Calculated properties

CsCl-type strontium monosulfide by HSE06 → electron effective mass 0.36 electron masses
C₅H₄O₃ (P2₁/c), at 8 gigapascals by r²SCAN+D3(BJ) (remark: doubtful: the cell isn't fully relaxed) → electron effective mass 2.18 electron masses